Computed values

r²SCAN+rVV10 predicts that Mg_3 on ML 1T-SnS2 (lowest form found, including any reaction with the surface) (remark: it reacts with the surface, and a lower structure may well be missing) has a smallest Mg-Mg separation within the cluster of 3.54 Å, a d_min to surface S of 2.37 Å, a net atomic charge summed over the cluster, Bader method of 4.97 e, a total Hirshfeld spin moment of the cluster of 0.0 Bohr magnetons and an adhesion energy relative to the free cluster frozen in its supported geometry (positive = bound) of 8.71 eV.